Calculated properties

## Ba$_{16}$LaCu$_{7}$NpTe$_{7}$O$_{48}$ (space group Cmmm, #65)
r2SCAN results
average volume per atom: 14 Å^3/atom

## MgSnS2 (space group Pnma)
r2SCAN results
average volume per atom: 24 Å^3/atom

## Ti$_{3}$TaC$_{4}$ (space group Pm-3m, #221)
r2SCAN results
average volume per atom: 10 Å^3/atom

## Nb3Ag (space group C2/m)
r2SCAN results
average volume per atom: 18 Å^3/atom

## GaAl$_{3}$O$_{6}$ (space group Imm2, #44)
HSE06 results
average volume per atom: 10 Å^3/atom

## In$_{32}$Sn$_{8}$GeS$_{31}$ (space group P1, #1)
HSEsol results
average volume per atom: 26 Å^3/atom

## Cu$_{9}$Mg$_{2}$InSn$_{4}$Te$_{16}$ (space group P-4, #81)
r2SCAN results
average volume per atom: 30 Å^3/atom

## MgZnSnO4 (space group P4122)
r2SCAN results
average volume per atom: 11 Å^3/atom

## Be$_{2}$SiC$_{2}$ (space group P4$_{2}$/nmc, #137)
HSE06 results
average volume per atom: 8 Å^3/atom

## YMnBi$_{2}$ (space group P-3m1, #164)
r2SCAN results
average volume per atom: 28 Å^3/atom

## L21 Fe$_{2}$TiAl
r2SCAN results
average volume per atom: 12 Å^3/atom

## YHf$_{7}$S$_{12}$ (space group C2/m, #12)
r2SCAN results
average volume per atom: 21 Å^3/atom